First-principles data

reaction Al(hfac)I* → AlI* + hfac* on Al/Cu-terminated η2-CuAl(001) (axes b < c < a), hfac: hexafluoroacetylacetonate
functional: harmonic transition-state theory on optB88-vdW//rev-vdW-DF2
remark: the same calculation in rev-vdW-DF2 missed its lab check on barriers; the barrier may be too low, as DFT didn't follow the whole path
200 °C forward rate constant, log10(k/s⁻¹): -3.3
300 °C forward rate constant, log10(k/s⁻¹): -0.3
400 °C forward rate constant, log10(k/s⁻¹): 1.7
log10 of the reverse reaction rate per site in s⁻¹ at unit coverages and 300 °C: 5.9

w-aluminium nitride, Se-for-N substitution (SeN), charge 0, spin 1/2, about Cs symmetry, nucleus: N with 4 Al at 1.85 to 1.90 Å, 3.25 Å from the atom with the most spin
functional: PBEsol on HSE06 geometries
a_iso(¹⁴N): 32.1 MHz
¹⁴N anisotropic hyperfine constant b (A∥ = a + 2b): 1.68 MHz
e²Qq/h (¹⁴N): -0.09 MHz
Voronoi spin population of the atom: 0.052 electrons